DFT results

At the r2SCAN+rVV10 level, Sn(tBu)(NMe2)3 adsorbed on α-cristobalite SiO2(101) with 4.9 single silanols per nm² (coverage 0.61 per nm², intact) shows an E_def,surf of 0.53 eV, a distortion energy of the adsorbate, E_dist,ads of 0.20 eV, an interaction energy between the deformed adsorbate and the deformed surface of -2.07 eV and a non-local van der Waals contribution to the adsorption energy of -0.57 eV.